DFT results

SiOCH, modeled as methylated amorphous SiO2 with 2.8 Si-CH3 and 1.4 OH per nm², reaction Ru(tmm)(CO)3 → Ru(tmm)(CO)2* + CO (Ru(tmm)(CO)3 = tricarbonyl(trimethylenemethane)ruthenium) at a full inhibitor layer of (dimethylamino)dimethyl(octyl)silane (bound by SiMe2(nOct)(NMe2) + H* → SiC10H23* + C2H7N; 0.7 per nm²), surface cell area 1.45 nm² by optB88-vdW//r²SCAN+rVV10 (remark: not checked against measurements; one patch of a glass that a learned potential made; the slab may have a lower form) -> transition-state energy referenced to the reactants at infinite separation 1.23 eV, reaction barrier from the adsorbed state 1.95 eV, inhibitor-induced shift in transition-state energy (inhibited minus uninhibited surface, each at its best site) 0.28 eV, ΔE_rxn (separated reactants → adsorbed products) 0.91 eV, reaction energy between isolated reactants and isolated products 1.22 eV
free-standing HfO2 slab (parent phase: polar orthorhombic Pca21, orientation: (011), cation layers: 8), after in-plane cell relaxation, using pre-relaxation areas, no surface passivation, c as polar axis, P+ and P− faces as cut by one-shot HSE06 on r²SCAN+rVV10 orbitals and geometries (remark: not checked against measurements) -> total energy of the corresponding bulk phase relative to the bulk m-phase (P21/c) 71.9 meV per cation
cation-codoped polar orthorhombic Hf0.5Zr0.5O2 containing La (12.5% of cation sites) and W (6.25% of cation sites), cell and ions relaxed to zero stress, single Hf13Zr13La4W2O64 SQS cell by r²SCAN+rVV10 -> effective coordination number (ECN) of La 6.8, average bond length of La 2.385 Å, effective coordination number (ECN) of Hf 6.5, average bond length of Hf 2.131 Å, effective coordination number (ECN) of Zr 6.4, average bond length of Zr 2.143 Å
[InCl2(H2O)4]⁺(aq) → [InCl2(H2O)3]⁺(aq) step (octahedral → TBP, both in the singlet state), equation balanced using liquid H2O by PBE0-D3(BJ)/SMD//B3LYP-D4 with no outer waters (remark: not checked against measurements) -> Gibbs energy change under standard-state conditions at 25 °C 17.8 kJ mol⁻¹
Mo self-diffusion along the Σ11 (113)[1-10] symmetric tilt grain boundary in bcc Mo by r2SCAN (remark: this method missed its lab check) -> activation enthalpy of diffusion in the [1-10] direction, including any defect formation enthalpy 2.02 eV, activation enthalpy of diffusion in the [33-2] direction, including any defect formation enthalpy 2.27 eV, change in diffusion activation energy from bulk to boundary (direction of lowest activation energy) -2.39 eV
pseudomorphic rhenium on palladium (110) by r²SCAN+rVV10 -> ε_∥ relative to fcc (110) at the same atomic volume (+ tensile, − compressive) 0.3 %
otherwise clean Si(111)-2×2 with adatoms, reaction CH3* + H* → CH4(g) (recombinative desorption) at an adatom and the nearest rest atom (Si-CH3 and Ge-H), 1.54 nm² cell by transition-state theory on RPBE//r²SCAN+rVV10 (remark: r2SCAN+rVV10 missed its lab check on barriers) -> log10(k/s⁻¹) at 400 °C -5.0, log10(k/s⁻¹) at 600 °C -0.2, log10(k/s⁻¹) at 800 °C 2.8, log10(k/s⁻¹) at 1000 °C 4.9
α-alumina (R-3c), point defect Au_i, charge +1, atom: O with 3 Al at 1.77 to 1.87 Å, 1 Au at 2.03 Å and 1 O at 2.29 Å, 2.0 Å from the defect by r²SCAN ΔSCF (remark: such values missed their lab check) -> ΔE_B(O 1s) relative to the perfect crystal -0.43 eV, O 1s BE shift due to initial-state effects, relative to the perfect lattice -0.12 eV, final-state contribution to the O 1s core-level shift relative to the perfect crystal -0.31 eV
shorted metal-ferroelectric-metal structure of Pca2_1 HfO2(001) with Ta(110) as top and bottom electrodes, 8 cation monolayers, bcc tantalum epitaxially strained to the film, atomically sharp interfaces, single domain, P measured from cubic fluorite by r²SCAN+rVV10 (remark: not checked against measurements) -> second in-plane principal strain ε_2 of the electrode lattice-matched to the film (tension positive) -4.4 %, highest eigenvalue of the in-plane strain tensor of the electrode matched to the film (tension positive) -2.7 %
gas-phase reaction ZnH(OEt) → ZnH(OH) + C2H4 by r²SCAN-D4//PBE0-D3(BJ) (remark: not checked against measurements) -> Δ‡H at 298 K (one step) 238.7 kJ mol⁻¹
amorphous In-Ga oxide (In:Ga = 1:5), O atom (bonded to 2 In and 2 Ga at 1.84 to 2.64 Å), defect-free, quenched sample 2 by r²SCAN with semicore states (remark: such values missed their lab check; a learned potential made the glass; the sign means little, as η is near 1) -> C_Q(¹⁷O) -2.92 MHz
carbon (C) (Fd-3m), point defect Ni_C by HSE06 -> r_min(Ni–C), charge state q = -2 1.75 Å, displacement of Ni from the lattice site in charge state -2 0.11 Å